AgZnInS3 (Cm, monoclinic); an optimally tuned hybrid (PBE-based); tuned amount of Fock exchange in the short range: 28.1 %; quadratic spread of the Wannier function used to tune the functional: 2.15 Å²
Sr3Ga2O6 (R3, rhombohedral); hybrid DFT (HSE06); computed Eg^dir: 4.55 eV; computed E_gap with SO coupling: 4.54 eV
Rh2InGa (P4/mmm, tetragonal); DFT (r2SCAN); net spin moment: 0.0 Bohr magnetons per atom
Nb12GaAl3 (Pmmm, orthorhombic); DFT (r2SCAN); cell volume per atom: 17 Å³/atom
Gd2ZrO5 (C2/c, monoclinic); hybrid DFT (HSE06); enthalpy of formation: -3.5 eV per atom
wurtzite-stannite Cu2ZnGeS4 (Pmn21); the study of doping limits (r2SCAN, against HSE06's band edges); n-type Fermi-level limit below EC: 0.91 eV; E_pin(p-type) − E_VBM: 0.20 eV
Ag2MgSiS4 (Pc, monoclinic); hybrid DFT (HSE06); computed E_gap: 3.2 eV
Cr3BO6 (Pnma, orthorhombic); DFT (r2SCAN) (remark: the magnetic order is undecided); largest local moment: 2.31 μ_B; volume magnetization μ0M: 0.00 T; energetic preference for ferromagnetism over the lowest-lying alternative ordering: -36 meV per magnetic atom
MnPd3O6 (Cmmm); r2SCAN+U; cell volume per atom: 11 Å³/atom
YTa2N4 (Pnma, orthorhombic); DFT (r2SCAN); cell volume per atom: 12 Å³/atom
Cu4Sn7S16 (R3m, rhombohedral), Al interstitial (Al_i); a hydrogen-like model (on r2SCAN's band mass) (remark: a hydrogen-like estimate); defect donor level below the conduction band edge: 0.01 eV
ZnAlSbTe (Pmm2, orthorhombic); hybrid DFT (HSE06); computed E_gap: 1.3 eV